transition-state theory on rev-vdW-DF2//r2SCAN+rVV10 (no better than guessing on published processes) gives the initial uptake of MoCl5 after the inhibitor aniline (100 Pa; a full layer wherever it stays) on bare Mo(110) versus amorphous Si3N4 with 4.3 F and 4.3 NH per nm² (precursor at 10 Pa) (remark: this method missed its lab check on sticking probabilities; first steps on ideal surfaces, not a film's selectivity; one patch of a glass that a learned potential made; the limits are for a further step that takes 1 s or no time; the slab has a lower form; this approach missed its lab check on selectivity) a lower limit of log10 of the uptake rate on Mo(110) over that on fluorinated Si3N4 (250 °C) of -1.3, a lower limit of log10 of the uptake rate on Mo(110) over that on fluorinated Si3N4 (400 °C) of -1.2, a lower limit of log10 of the uptake rate on Mo(110) over that on fluorinated Si3N4 (550 °C) of -1.1, a upper limit of log10 of the uptake rate on Mo(110) over that on fluorinated Si3N4 (250 °C) of 4.8, a upper limit of log10 of the uptake rate on Mo(110) over that on fluorinated Si3N4 (400 °C) of 1.3 and a upper limit of log10 of the uptake rate on Mo(110) over that on fluorinated Si3N4 (550 °C) of 1.0.